First-principles data

PBE+D3(BJ) gives tetragonal InCuF$_2$Cl$_2$ [P4mm] a crystallographic density D$_x$ of 4.691 g cm⁻³, a nearest-neighbor distance averaged over all atoms of 2.275 Å, a lattice parameter along the a axis of 3.621 Å and an average In-site bond length (4 nearest neighbors) of 2.083 Å.